We ran LAK on r2SCAN geometries on an H atom (neighbours Ga at 1.77 Å (which has 3 O), In at 1.84 Å (5 O), In at 2.44 Å (5 O); nearest O at 2.32 and 2.41 Å) at an O vacancy holding one H (charge 0; as H on metal; the missing O was bonded to 3 In and 1 Ga; nearest metals Ga at 1.7 Å, In at 2.0 Å, In at 2.3 Å, In at 2.5 Å and Ga at 3.4 Å) in amorphous InGaZnO4 (a-InGaZnO4) (remark: a learned potential made the glass; this form is never the stable one in HSE06) and found that its net s spin on the atom (in its PAW sphere) is 0.002 electrons.